Calculated properties

We ran vdW-DF-C09 on a free-standing 2D crystal of monoclinic Hf2Se3S3 (Pm) (3-layer slab) (remark: doubtful) and found that its ionization potential is 5.66 eV. We ran r²SCAN on the (110) face of tetragonal TaHfB2 (P4/mmm) (4.7 Å thick) and found that its surface energy is 2.28 J/m².